Computed values

When a chlorine atom occupying a sulfur lattice site in Mg$_2$SSe (I$\bar{4}$m2) (1/8 substitution) is calculated with PET-OMat-S (machine-learned potential), the ΔE$_{sub}$ is 0.51 eV.

When the (010) face of CrB-type YGe (d$_{slab}$ = 16.1 Å) is calculated with DFT (PBE), the E$_{vac}$ − E$_F$ is 2.58 eV.